First-principles data

compound & symmetry & method & volume [Å3/atom] \\
\hline
orthorhombic Ta$_2$Nb$_4$AsP$_5$ & Imm2, no. 44 & GGA-PBEsol & 15.8 \\